Calculated properties

We ran Boltzmann equation in r²SCAN+U on Cs2Ni2Mo3O12 (P213) (temperature: 300) and found that its mean relative phonon linewidth at 300 K (r2SCAN+U) is 5.2 % and its proportion of κ_lat carried by intermode tunnelling at 300 K calculated with r2SCAN+U is 56 %.